[G0W0@r²SCAN] Rb2Ge2O5 (space group R32), gap: G0W0: calculated smallest direct gap from G₀W₀, neglecting the electron–hole interaction = 6.41 eV
[G0W0@r²SCAN] GeSiO4 (space group R-3), gap: G0W0: calculated smallest direct gap from G₀W₀, neglecting the electron–hole interaction = 9.10 eV